First-principles data

DFT (PBEsol) run on Se-for-anion substituted Pca21 HfO2, 3.12% of the anion sites, stress-free, Hf32O62Se2 cell, uniform polarization reversal with the polar and spacer layers swapping roles (remark: the same calculation in r2SCAN+rVV10 missed its lab check; real films switch at far lower fields) finished: intrinsic coercive field from the maximum slope of the switching path, forward = 15.8 MV/cm, ideal coercive field from the steepest point of the switching energy profile, backward = 12.3 MV/cm
DFT (LDA) run on O-deficient orthorhombic Pca2_1 Hf0.5Zr0.5O2 with uncompensated vacancies on 3.12% of the O sites, (111) film at 0% biaxial strain, one quasi-random Hf16Zr16O62 cell, uniform polarization reversal with oxygen crossing the cation planes, through Pbcm (remark: the same calculation in r2SCAN+rVV10 missed its lab check; real films switch at far lower fields) finished: intrinsic coercive field from the maximum slope of the switching path, forward = 15.1 MV/cm, ideal coercive field from the steepest point of the switching energy profile, backward = 15.3 MV/cm
DFT (LDA) run on polar orthorhombic (Pca21) Hf0.5Zr0.5O2 with Sc on 6.25% of the cation sites and Cl on 3.12% of the anion sites, stress-free, one quasi-random Hf15Zr15Sc2O62Cl2 cell, uniform polarization reversal with oxygen crossing the cation planes, through Pbcm (remark: the same calculation in r2SCAN+rVV10 missed its lab check; real films switch at far lower fields) finished: intrinsic coercive field from the maximum slope of the switching path, forward = 14.9 MV/cm, ideal coercive field from the steepest point of the switching energy profile, backward = 14.3 MV/cm
DFT (PBEsol) run on Pca2₁ HfO2 with 6.25% Y on cation sites, compensated by vacancies on 1.56% of O sites, (001) film at -1% biaxial strain, one quasi-random Hf30Y2O63 cell, uniform polarization reversal with the polar and spacer layers swapping roles (remark: the same calculation in r2SCAN+rVV10 missed its lab check; real films switch at far lower fields) finished: intrinsic coercive field from the maximum slope of the switching path, forward = 13.9 MV/cm, ideal coercive field from the steepest point of the switching energy profile, backward = 10.4 MV/cm
DFT (PBEsol) run on Pca2₁ HfO2 with 6.25% In on cation sites, compensated by vacancies on 1.56% of O sites, (111) film at +2% biaxial strain, one quasi-random Hf30In2O63 cell, uniform polarization reversal with oxygen crossing the cation planes, through Pbcm (remark: the same calculation in r2SCAN+rVV10 missed its lab check; real films switch at far lower fields) finished: intrinsic coercive field from the maximum slope of the switching path, forward = 18.8 MV/cm, ideal coercive field from the steepest point of the switching energy profile, backward = 19.7 MV/cm
DFT (PBEsol) run on Ta,N-codoped polar orthorhombic Hf0.5Zr0.5O2 (Pca2₁) with Ta on 12.5% of cation sites and N on 6.25% of anion sites, stress-free, one quasi-random Hf14Zr14Ta4O60N4 cell, uniform polarization reversal through the tetragonal structure (remark: the same calculation in r2SCAN+rVV10 missed its lab check; the tetragonal structure is distorted; real films switch at far lower fields) finished: intrinsic coercive field from the maximum slope of the switching path, forward = 14.5 MV/cm, ideal coercive field from the steepest point of the switching energy profile, backward = 14.7 MV/cm
DFT (LDA) run on polar orthorhombic HfO2 (space group Pca2_1) with 6.25% of the cations replaced by Ba and 6.25% by Mo, stress-free, one quasi-random Hf28Ba2Mo2O64 cell, uniform polarization reversal through the tetragonal structure (remark: the same calculation in r2SCAN+rVV10 missed its lab check; the tetragonal structure is distorted; real films switch at far lower fields) finished: intrinsic coercive field from the maximum slope of the switching path, forward = 10.6 MV/cm, ideal coercive field from the steepest point of the switching energy profile, backward = 11.7 MV/cm
r2SCAN+rVV10 run on Zn and Zr co-doped wurtzite GaN (8.33% and 8.33% of cation sites, respectively), (0001) film at +2% biaxial strain, one quasi-random Ga40Zn4Zr4N48 cell, uniform polarization reversal through the layered hexagonal structure (remark: this method missed its lab check; real films switch at far lower fields) finished: intrinsic coercive field from the maximum slope of the switching path, forward = 29.8 MV/cm, ideal coercive field from the steepest point of the switching energy profile, backward = 30.0 MV/cm